{"formula": "RbErTe2", "sg": "R-3m", "xc": "LDA", "net moment [μB/atom]": 0.7}
{"formula": "Cl4In3O4V", "sg": "Fmm2, No. 42", "xc": "rVV10", "energy of formation [eV/atom]": -1.6}
{"formula": "NbS2Se2Sn", "sg": "P-1, No. 2", "xc": "r²SCAN+D3(BJ)", "density of states within about 0.4 eV of the Fermi level [states/eV per atom]": 0.344, "highest zone-centre vibration of the computed cell [cm⁻¹]": 306.9}
{"formula": "PtNi3O6", "sg": "R3", "case": "+2% biaxial strain in the (0001) plane", "xc": "LDA+U", "net moment [μB/atom]": 0.0}
{"formula": "BeCd3Se4 (beryllium cadmium selenide)", "sg": "I-42m, No. 121", "xc": "LAK", "hole mass (harmonic mean over directions) [m_e]": 0.352}
{"formula": "Hg3Zn4Te7", "sg": "I-4m2", "xc": "PET-OMAD-S (machine-learned potential)", "lowest optical phonon at the zone centre (negative if imaginary) [cm⁻¹]": 20.56, "mean lattice thermal conductivity at 300 K [W/(m K)]": 1.508, "lattice thermal conductivity across the c axis at 300 K [W/(m K)]": 1.770, "mean lattice thermal conductivity at 300 K with a single isotope of each element [W/(m K)]": 1.520}
{"formula": "Ba-Mg compound Ba5Mg", "sg": "P-62m, No. 189", "xc": "r2SCAN", "resistivity times mean free path, ρλ (along c) [10⁻¹⁶ Ω m²]": 46.93}
{"formula": "CTi2", "sg": "P-3m1", "xc": "PBEsol", "volume [Å³/atom]": 13}
{"formula": "BCl3", "sg": "P63/m", "case": "at 1 GPa", "xc": "HSE06+D3", "lowest optical phonon at the zone centre (negative if imaginary) [cm⁻¹]": 42.06}
{"formula": "Cl4O2Rb2Ru", "sg": "I4/mmm, No. 139", "case": "on the lattice of Cs2RuO2Cl4", "xc": "GW (G₀W₀@r²SCAN)", "computed smallest direct gap [eV]": 4.464}
{"formula": "CdNa2S3SeSn", "sg": "P1, No. 1", "xc": "PBEsol", "mean electron mass [m_e]": 0.27}
{"formula": "BaO6SrTaTl", "sg": "F-43m, No. 216", "xc": "HSE06", "remark": "doubtful", "hole mass (harmonic mean over directions) [m_e]": 0.589}